First-principles data

Task: estimate the RPBE//rev-vdW-DF2 result for the decomposition of adsorbed Si(CH₃)₃(OC(CH₃)(CHC(CH₃)(O))) to adsorbed Si(CH₃)₂(OC(CH₃)(CHC(CH₃)(O))) and adsorbed CH₃ on Mo(110) (remark: it probably has a faster way to split; only an estimate, as no saddle converged).
Answer: activation barrier from the adsorbed reactant 0.43 eV and energy of the transition state relative to the gas-phase reactant -0.29 eV

Q: What does rev-vdW-DF2//r2SCAN+rVV10 give for MoF6 adsorbed on a full inhibitor layer of ethanol (bound by EtOH + OH* → C2H5O* + H2O; 5.4 per nm²) on amorphous Al2O3 with 7.2 OH per nm² (1.11 nm² cell) (remark: not checked against measurements; one patch of a glass that a learned potential made; the adsorbed precursor has a lower state, perhaps behind a barrier; the slab has a lower form)?
A: The molecular adsorption energy (negative if bound) is -0.33 eV.

Task: estimate the transition-state theory on rev-vdW-DF2//r2SCAN+rVV10 result for the reaction Ru(EtCp)2 → C14H17Ru* + H* (by C-H scission; Ru(EtCp)2 = bis(ethylcyclopentadienyl)ruthenium) at a full inhibitor layer of 1-hexyne (bound by BuCCH → C6H9* + ½ H2; 6.3 per nm²), less one molecule per cell, on bare ruthenium(0001) (1.57 nm² surface unit cell, gas-phase pressure of 10 Pa) (remark: not checked against measurements; assumes that the H is carried off; with estimated vibrations).
Answer: log10 of the net rate per site in s⁻¹, ignoring competing reactions (150 °C) -26.6, log10 of the net rate per site in s⁻¹, ignoring competing reactions (250 °C) -21.9 and log10 of the net rate per site in s⁻¹, ignoring competing reactions (350 °C) -18.6

Q: What does r2SCAN + Landauer transport give for Al-for-Si substitution at the (011) twin boundary of MnP-structure NiSi (with 1.51 solute atoms per square nanometre) (remark: this method missed its lab check on pure metals' clean boundaries; the solute hardly binds there; the solute's site lies off the boundary plane; may not be converged)?
A: The specific resistance added to the clean boundary's is 0.23 fΩ m², the specific resistance is 2.07 fΩ m², the mean electron reflection probability is 53.8 % and the Landauer conductance per area is 0.2598 ×10¹⁵ S/m².

Q: What does HSE06 (partly with r2SCAN force constants) + T-matrix give for Mo_Si in 3C-SiC (No. 216) (charge state 0, 2 unpaired spins) (remark: not checked against measurements; leaves out scattering by the defect's spin or reorientation; from a small supercell, whose images affect the defect strongly)?
A: The resonant phonon-scattering frequency is 4.3 THz.

Q: What does PBEsol ΔSCF on r2SCAN+rVV10 geometries give for a surface O atom (bonded to H and 3 Mg, and to O of the adsorbate; donating 2 H bonds to O; 0.2 Å above the adsorbate-free surface's top heavy atom) beside adsorbed atomic O on hydroxylated MgO(111) substrate with 13.1 × 10¹⁴ bridging OH groups/cm² (coverage = 1.09/nm2) (remark: at best metastable, as a reacted form is lower; less sure, as electrons probably drifted into a level that the hole pulls down)?
A: The core-level O 1s binding energy (from the vacuum level of the adsorbate-free surface, calibrated to one measured line) is 536.61 eV and the core-level O 1s binding-energy shift (relative to the substrate's own line) is 4.25 eV.

Task: estimate the DFT (r2SCAN) result for substitutional Se solute on the Rh site at a coherent (111) twin boundary in Rh (No. 225) (remark: this method missed its lab check).
Answer: change in the fault energy per 1% of sites (estimated for a dilute random solution) -5.1 mJ/m²

Task: estimate the rev-vdW-DF2 result for SiIOC(CH₃)(CHC(CH₃)(O)) adsorption on Si-terminated CoSi₂(111).
Answer: net Bader charge on the adsorbate -1.19 e, work function change on adsorption (one adsorbate per 1.12 nm²) -0.42 eV and highest harmonic wavenumber of the adsorbate 3034 cm-1

Task: estimate the r2SCAN on r2SCAN+rVV10 geometries result for a free-standing (112) slab of tetragonal (P42/nmc) ZrO₂ with 8 cation layers (indexed with a = 3.6 Å, b = 3.6 Å, c = 5.2 Å, coverage of 2 H₂O per 37 Å² on each surface) (remark: not checked against measurements; it may have no barrier to the lower form; sensitive to the arrangement of H; only metastable).
Answer: magnitude of the difference between its faces' vacuum levels 0.00 eV

Task: estimate the r2SCAN molecular dynamics result for the O knock-on in Si₂N₂O (sinoite phase, lattice parameters c < b < a, knock-on atom bound to 2 Si, supercell of 200 atoms at 0 K, launched with 13.1 eV roughly 3° from [01̄0] and 100° from head-on toward a bonded neighbour, single run).
Answer: kinetic energy of the struck atom (at 2.68 fs) 12.59 eV, kinetic energy of the struck atom (at 4.48 fs) 11.69 eV, kinetic energy of the struck atom (at 6.29 fs) 10.45 eV, kinetic energy of the struck atom (at 8.17 fs) 9.03 eV, kinetic energy of the struck atom (at 12.26 fs) 6.25 eV and kinetic energy of the struck atom (at 18.45 fs) 3.56 eV

Q: What does ωB97M-V//ωB97X-D3(BJ) give for gaseous ScCl2(CO) (name: carbonyldichloroscandium) (remark: not checked against measurements; a ground state's spin is unsure)?
A: The adiabatic electron affinity is 1.34 eV.

Q: What does DD-PBE0 on HSE06 geometries give for Niᵢ in GaN (charge +1, spin 1/2, about Cs symmetry, nucleus: Ga with 4 N at 1.89 to 2.05 Å and 1 Ni at 2.42 Å, 2.42 Å from the atom with the most spin) (remark: the isotropic part lacks core polarization)?
A: The isotropic ⁶⁹Ga hyperfine coupling a is -14.4 MHz and the axial ⁶⁹Ga hyperfine coupling b (A∥ = a + 2b) is -0.61 MHz.